1. GaN, complex of a substitutional manganese impurity at the gallium site and a substitutional sulfur impurity at the nitrogen site, charge 0, Cs symmetry, local vibrational mode: the highest of 3, in a phonon gap: DFT (r2SCAN) (remark: its lab check passed, but had no case like this) Δω_harm (³²S → ³⁴S, defect S atom) -9.2 cm-1
2. GaAs, complex of a substitutional oxygen impurity at the arsenic site and a substitutional oxygen impurity at the arsenic site, charge +2, C2v symmetry, local vibrational mode: the 5th highest of 6, shared by the defect's O and O: DFT (r2SCAN) Δω_harm (¹⁶O → ¹⁸O at both defect O atoms) -12.0 cm-1
3. A-type La2O3, complex of a substitutional silicon impurity at the lanthanum site and a vacant oxygen site, charge +1, at a 4-fold site of O, C1 but nearly Cs symmetry, local vibrational mode: the 3rd highest of 3, mainly a stretch of O-Si: DFT (r2SCAN) (remark: its lab check passed, but had no case like this) ²⁸Si→³⁰Si isotope shift of the harmonic frequency for the defect's Si atom -7.4 cm-1, change in harmonic vibrational frequency on ¹⁸O labelling of one ¹⁶O lying 1.73 Å from the Si of the defect -16.4 cm-1